compound  theory  r(I···Si) of the scissile bond in the transition structure [Å]  ν‡ (magnitude of the imaginary frequency, fixed slab) [1/cm]  q_Bader(ads) at the TS [e]  ZPE correction to the forward barrier [eV]
SiI3(ads) → SiI2(ads) + I(ads) on Si-terminated tetragonal MoSi2(112)  rev-vdW-DF2  3.19  89  -0.50  -0.03